Calculated properties

tetragonal NpSbTe (P4/nmm, #129); r2SCAN (remark: doubtful: the run may have ended in a false, metastable or unconverged electronic or spin state); N(E) within ~0.4 eV of EF 0.571 states/eV per atom; spin polarization near EF 65.92 %; largest on-site spin moment 3.824 μB
tetragonal ZrTiSi(100) surface (P4/nmm, #129), film 9.4 angstroms in thickness; r2SCAN; surface energy σ 2.3 J m⁻²
BiTaO4 (P-1), Nb substituting for Bi (site 1 of 2), 1 in 4; PBEsol; total magnetization of the cell 2 μB
tetragonal WRu3 (I4/mmm, #139); r2SCAN; N(E) within ~0.2 eV of EF 0.804 states/eV per atom; average Fermi velocity 5.146 10⁵ m/s
rhombohedral YNi2Cu (R-3m, #166); PBEsol (remark: without LO-TO splitting); highest-frequency Γ mode without LO–TO splitting 288 cm⁻¹
rhombohedral RhSb3S8 (R-3m, #166), freestanding sheet, N = 2 layers; mBEEF; N(E) within ~0.2 eV of EF 0.485 states/eV per atom
Nb2AlC MAX phase (P63/mmc, #194), Ag replacing Al, 25% Ag-doped; HSE06; N(E) within ~0.4 eV of EF 0.333 states/eV per atom
Nb3MoNi2Cu2 (P4mm); SevenNet-l3i5 (machine-learned potential) (remark: doubtful: it relaxed to a cell whose proportions differ from the given one's by over 8%); atomic volume 14 Å3/atom
NaSr2O6At (Fm-3m); DD-RSH-CAM; theoretical band gap 4.4 eV
ilmenite-type zinc tin trioxide(11-20) surface (R-3, #148), film 5.3 angstroms in thickness; MACE-MPA-0 (machine-learned potential); surface energy σ 1.0 J m⁻²
triclinic CaPb3Zr4O12 (P1, #1); SCAN+rVV10; theoretical largest energy gap near the Fermi level 3.591 eV; theoretical HOMO-LUMO gap 3.591 eV
orthorhombic RbAlS2(110) surface (Ama2, #40), film 7.8 angstroms in thickness; PBEsol; ionization potential 5.4 eV
monoclinic Mg2Zn2STe3 (Pm, #6), neutral Zn monovacancy (site 2 of 2), 32-atom supercell, referenced to the pure elements; r2SCAN+D3(BJ)-ATM (remark: doubtful: it includes the strain energy of another functional's geometry); ΔEf 3.1 eV
tetragonal Fe13Co2Pt (P4/mmm, #123); r2SCAN; length of lattice vector a 5.757 Å; lattice constant c 5.748 Å
TiVC (I-4m2); r2SCAN+rVV10; atomic volume 12 Å3/atom
cubic GaMg3 (Pm-3m, #221); r2SCAN; atomic volume 20 Å3/atom
rhombohedral GeRhTe3 (R-3, #148); rVV10 (remark: doubtful: it relaxed to a cell whose proportions differ from the given one's by over 8%); formation enthalpy -0.2 eV per atom
monoclinic CaBiO2Cl (P21/m, #11); LDA; theoretical Eg (direct) 3.876 eV
KInSbH (R3m), (11-20) surface, 9.1 Å film; LDA; ionization potential 4.1 eV
monoclinic HgZn7SeTe7 (Pm, #6), Sb replacing Te (site 3 of 7), site fraction 1/14; r2SCAN; substitution energy 1.2 eV
cubic TiPdCuIn(110) surface (F-43m, #216), film 11.1 angstroms in thickness; r2SCAN; theoretical band gap 0.0 eV
monoclinic Sr2HfSnO6 (P21/c, #14), neutral O monovacancy (site 2 of 3), 40-atom supercell, referenced to the pure elements; LDA (remark: doubtful: it includes the strain energy of another functional's geometry); ΔEf 5.2 eV
monoclinic ScSeS (C2/m, #12); PBEsol; N(E) within ~0.2 eV of EF 0.102 states/eV per atom; polycrystalline shear modulus in the Voigt-Reuss-Hill approximation 28.87 GPa; Hill-averaged Young's modulus 73.42 GPa; Hill-averaged Poisson ratio 0.271; speed of sound (longitudinal, polycrystalline) 4.779 km s⁻¹; aggregate shear-wave velocity VS 2.677 km s⁻¹
delafossite AgAlO2 (R-3m), Ru substituting for Ag, 1 in 7; r2SCAN+rVV10; total magnetization of the cell 3 μB